First-principles data

According to constrained RPA (on r2SCAN's bands without spin), perovskite CaMoO$_{3}$ (bands: r2scan) has a repulsion U in the frontier d bands by constrained RPA of 3.0 eV, a Hund's coupling J in the frontier d bands by constrained RPA of 0.30 eV, a ratio U/W of the frontier d bands by constrained RPA of 0.99 and a ratio of the cost of moving an electron between two ions to its orbitals' spread by hopping of 0.96.